Sr5Si2As (No. 140), neutral Sr-site vacancy (8-fold site), 32-atom supercell, referenced to the pure elements
functional: r2SCAN+SOC
remark: doubtful: it includes the strain energy of another functional's geometry
formation energy: 1.27 eV

CsCdVCl6 (No. 149), neutral Xe interstitial, 27-atom supercell, referenced to the pure elements
functional: DFT (PBEsol)
formation energy: 0.60 eV

MgWRh6 (No. 123), neutral C interstitial, 32-atom supercell, referenced to the pure elements
functional: hybrid DFT (HSE06)
remark: doubtful: it includes the strain energy of another functional's geometry
formation energy: -0.54 eV

VMnGaC (No. 164), neutral N interstitial, 32-atom supercell, referenced to the pure elements
functional: MACE-MPA-0 (machine-learned potential)
formation energy: 0.39 eV

YRh2GaSi (No. 129), neutral Y-site vacancy, 30-atom supercell, referenced to the pure elements
functional: r2SCAN+SOC
remark: doubtful: it includes the strain energy of another functional's geometry
formation energy: 4.08 eV

La5Ga2Sn (No. 140), neutral antisite La on the Ga sublattice, 32-atom supercell, referenced to the pure elements
functional: DFT (PBEsol)
formation energy: 1.18 eV

Sc4Pt2PdAg (No. 166), neutral antisite Pt on the Pd sublattice, 32-atom supercell, referenced to the pure elements
functional: hybrid DFT (HSE06)
remark: doubtful: it includes the strain energy of another functional's geometry
formation energy: -0.61 eV

BaAlGe (No. 187), neutral Al-site vacancy, 24-atom supercell, referenced to the pure elements
functional: DFT (r2SCAN)
remark: doubtful: it includes the strain energy of another functional's geometry
formation energy: 0.98 eV